{"compound": "LaRhPdGa2", "space_group": "P4/nmm", "system": "neutral missing rhodium atom, 30-atom simulation cell, with respect to the elemental phases", "method": "r2SCAN meta-GGA", "defect formation energy [eV]": 1.8}
{"compound": "GaB4P5", "space_group": "R3m", "system": "neutral native gallium interstitial, 40-atom simulation cell, with respect to the elemental phases", "method": "r2SCAN+SOC", "remark": "doubtful: it includes the strain energy of another functional's geometry", "defect formation energy [eV]": 5.0}